compound; symmetry; theory; result
cubic CoGa₇Sb₈; F-43m; r²SCAN+rVV10; "density 5.65 g cm⁻³; formation energy with respect to competing phases 92 meV/atom; cohesive energy per atom 3.14 eV/atom; D(E_F) 0.13 per eV per atom"
tetragonal LaCo₂Ge₂; I4/mmm; DFT-PBEsol; "density 8.07 g cm⁻³; formation energy with respect to competing phases -43 meV/atom; D(E_F) 0.75 per eV per atom"
triclinic Ga₇NbO₁₂; P-1; DFT-r2SCAN; "density 5.94 g cm⁻³; formation energy with respect to competing phases 65 meV/atom; cohesive energy per atom 5.12 eV/atom"
monoclinic WNiPt; C2/c; DFT-r2SCAN; "density 17.60 g cm⁻³; formation energy with respect to competing phases 33 meV/atom; cohesive energy per atom 6.29 eV/atom; D(E_F) 0.56 per eV per atom"